Computed values

4H-SiC (space group P63mc), interstitial C next to interstitial F, 4H polytype, charge -2, spin 1/2, about Cs symmetry, nucleus: C with 4 Si at 1.86 to 1.95 Å, 2.74 Å from the atom with the most spin, mean of 2 alike / PBEsol on HSE06 geometries / isotropic ¹³C hyperfine coupling constant: 11.1 MHz / anisotropic ¹³C HFC A_aniso (A∥ = A_iso + 2A_aniso): 1.60 MHz / atomic spin population (Voronoi partitioning): 0.017 electrons
cubic diamond (C), carbon interstitial paired with interstitial hydrogen, charge 0, spin 1/2, about Cs symmetry, nucleus: C with 4 C at 1.49 to 1.56 Å, 2.21 Å from the atom with the most spin, mean of 2 alike / r²SCAN on HSE06 geometries (remark: in a test radical the isotropic part was over 25% off the all-electron value) / isotropic ¹³C hyperfine coupling constant: 39.5 MHz / anisotropic ¹³C HFC A_aniso (A∥ = A_iso + 2A_aniso): 3.42 MHz